Computed values

Formula & Symmetry & Functional & Remark & Result \\
\hline
Rb$_{3}$K$_{3}$OSe$_{2}$ & Fmm2, no. 42 & r2SCAN meta-GGA & without LO-TO splitting & highest phonon wavenumber at q = 0 (without LO–TO splitting) 350 cm^-1 \\
NbNi$_{4}$ & I4/m, no. 87 & r2SCAN meta-GGA & - & lowest zone-center optical phonon frequency (negative if imaginary) 181.7 cm^-1 \\